Calculated properties

According to r2SCAN, CoNi4 [R-3m] has a magnetic moment at the Co site of 1.99 Bohr magnetons.

At the r2SCAN level, Gd2CCl [R-3m] shows an elastic shear modulus of 47.8 GPa, a tensile modulus of 118 GPa, a Poisson's ratio of 0.23, a theoretical density of 7.41 g/cm³, a modulus of hydrostatic compression of 72.1 GPa and a Ranganathan–Ostoja-Starzewski anisotropy index of 0.43.

According to r2SCAN+U, CoTi3Sn2(PO4)6 [P1] has a second-order elastic constant C11 of 99.8 GPa, a second-order elastic constant C12 of 2.4 GPa, a second-order elastic constant C13 of 35.4 GPa, a second-order elastic constant C22 of 101 GPa, a second-order elastic constant C23 of 36.8 GPa and a second-order elastic constant C33 of 123 GPa.

At the r2SCAN+rVV10 level, CsTlSiTeSe2 [C2/m] shows a V/N of 35 Å³/atom.

At the r2SCAN level, Ti3TaPd [C2/m] shows a Pd quadrupolar coupling constant CQ (absolute value) of 134 MHz and a highest NQR transition frequency for Pd of 36.9 MHz.

According to r2SCAN, Y4CO2N [I4/mmm] has an absorptive part of the interband relative permittivity at 3 eV of 4.4 and an absorptive part of the interband relative permittivity at 5 eV of 3.3.

According to r2SCAN, V7Ga3H2 [Cmmm] has an absorption cross section per particle volume (C_abs/V) for a small sphere immersed in water, 400 to 700 nm of 13 μm²/μm³ and an absorption cross section per particle volume (C_abs/V) for a small sphere immersed in water, 700 to 1350 nm of 4.0 μm²/μm³.

At the r2SCAN level, ScNb5 [Cmmm] shows a formation energy per atom of 0.1 eV atom⁻¹.

At the r2SCAN+U level, SrCaCr(PO4)2 [P-1] shows a m*h,a of 13 m0.

According to HSE06, MnRhTiO6 [P-31c] has a calculated smallest direct gap of 1.00 eV.

At the r2SCAN level, Hf4Ru2In5 [P2/m] shows a lightness (L*) of 78, an a* coordinate in CIELAB color space of 2, a color parameter b* of 1 and a CIELAB chroma C* of 2.

At the r2SCAN level, Ba2AuZnSn2 [P-6m2] shows an optical reflectivity R at 450 nm of 27 %, an optical reflectivity R at 550 nm of 49 %, an optical reflectivity R at 633 nm of 51 % and an optical reflectivity R at 650 nm of 51 %.

At the r2SCAN level, Y5ZnSi2 [I4/mcm] shows an Y 4d PDOS at EF (states/eV/Y atom) of 0.90, a Zn 3d PDOS at EF (states/eV/Zn atom) of 0.010 and a Si 3p PDOS at EF (states/eV/Si atom) of 0.19.

According to r2SCAN, Ba2ThRuO6 [C2/m] has a b-axis hole effective mass of 1.6 m0 and an effective mass of holes in the c direction of 1.7 m0.

According to r2SCAN, Sc2Cr3Si4 [P2_1/c] has a ⟨q_Bader⟩(Sc) of 1.47 e, a ⟨q_Bader⟩(Cr) of 0.40 e and a ⟨q_Bader⟩(Si) of -1.04 e.

According to r2SCAN, MgRuGa2 [Cmcm] has an absorptive part of the interband relative permittivity at 3 eV of 14 and an absorptive part of the interband relative permittivity at 5 eV of 12.